Computed values

| Formula | Symmetry | System | Functional | Remark | Conduction-band effective mass [m_0] |
|---|---|---|---|---|---|
| InSeS | P21/c, monoclinic | - | r2SCAN+D3(BJ) | - | 0.46 |
| Cu4Hf2Te5S | Cm, monoclinic | - | r²SCAN | - | 1.30 |
| In2SnGeO7 | Cm | - | r²SCAN | - | 0.25 |
| LuBiH2O2S2 | Pm, monoclinic | - | HSE06 | - | 0.56 |
| SnBr2I2 | C2/c | at 1.5 GPa | LDA | doubtful | 0.60 |
| CsFeF6 | R-3, rhombohedral | - | HSE06 | - | 2.58 |
| ZnTiF6 | Fm-3m, cubic | - | vdW-DF2 | doubtful | 8.00 |
| LiCa2AgCl6 | R3 | +1% biaxial strain in the (0001) plane | PBEsol | - | 0.48 |
| Fr2NiH4 | I4/mmm, tetragonal | under an applied pressure of 3 GPa | r2SCAN+rVV10 | - | 0.43 |
| CuNbO3 | P21/c | - | PBEsol | - | 1.20 |
| BiPTe2S4 | P1, triclinic | - | LDA | - | 1.50 |
| Pb2GeO4 | I4/mmm, tetragonal | under an applied pressure of 16 GPa | mTASK | - | 0.27 |
| MgGeO3 | P21/m, monoclinic | - | rev-vdW-DF2 | - | 0.37 |
| YAuOS | Cmme | +1% biaxial strain in the (001) plane | r²SCAN | - | 1.06 |
| C12H16CdN2O8 | C2/m, monoclinic | under an applied pressure of 4.5 GPa | r2SCAN+D3(BJ) | - | 1.58 |
| Se | C2/c, monoclinic | - | rev-vdW-DF2 | - | 0.23 |